crystal	functional	work of separation [J/m²]	shortest distance across [Å]	contact potential [eV]
film of bcc Li(110) on L12 HfIr<sub>3</sub>(110), fit 2	r²SCAN+rVV10	3.12	2.44	-1.38
P63/mmc Er(0001) on Im-3m W(110)	r²SCAN+rVV10	3.73	2.81	-1.65